DFT results

DFT (r2SCAN) run on Si(100)-(2×1), with one Br on each dimer atom, one impact of a neutral 75 eV Ar atom, incident along the normal, aimed at a point 0.1 Å from the highest atom, which is Br, on a line that passes 0.10 Å from Br 2.1 Å above the top and 0.70 Å from Si at the top, slab at 0 K, at the moment of the greatest force on the projectile (remark: not checked against measurements; one trajectory, not a mean) finished: potential energy referenced to the undisturbed surface and a distant projectile = 52.17 eV